{"formula": "alpha-lithium aluminum oxide", "case": "temperature: 300, carriers: electrons, doping: 19", "xc": "r2SCAN", "effective polar-optical-phonon (POP) energy [meV]": 92, "longitudinal modulus C_L as entered in AMSET [GPa]": 308}
{"formula": "BiNbO4", "sg": "Pnna", "xc": "phonons at Γ and the response to a field (r2SCAN+rVV10)", "effective polar-optical-phonon (POP) energy [meV]": 63}
{"formula": "Ag2GeTe4Zn", "sg": "I-4", "case": "temperature: 600, carriers: electrons, doping: 19", "xc": "r2SCAN", "effective polar-optical-phonon (POP) energy [meV]": 19, "longitudinal modulus C_L as entered in AMSET [GPa]": 68}
{"formula": "Ga4GeSb2Te", "sg": "I-42m", "case": "temperature: 600, carriers: electrons, doping: 19", "xc": "r2SCAN", "effective polar-optical-phonon (POP) energy [meV]": 23, "longitudinal modulus C_L as entered in AMSET [GPa]": 98}
{"formula": "CaCu2O4", "sg": "I41/a", "case": "temperature: 300, carriers: holes, doping: 19", "xc": "r2SCAN+U", "effective polar-optical-phonon (POP) energy [meV]": 46, "longitudinal modulus C_L as entered in AMSET [GPa]": 209}
{"formula": "3R-cuprous aluminate", "case": "temperature: 300, carriers: electrons, doping: 19", "xc": "r2SCAN", "effective polar-optical-phonon (POP) energy [meV]": 81, "longitudinal modulus C_L as entered in AMSET [GPa]": 304}
{"formula": "Bi2CdO2Se2", "sg": "P42/nmc", "xc": "phonons at Γ and the response to a field (r2SCAN+rVV10)", "effective polar-optical-phonon (POP) energy [meV]": 27}
{"formula": "Pb2SSe", "sg": "R-3m", "xc": "phonons at Γ and the response to a field (r2SCAN)", "effective polar-optical-phonon (POP) energy [meV]": 22}
{"formula": "As4Be2GeSn", "sg": "I-4", "case": "temperature: 900, carriers: electrons, doping: 19", "xc": "r2SCAN", "effective polar-optical-phonon (POP) energy [meV]": 31, "longitudinal modulus C_L as entered in AMSET [GPa]": 140}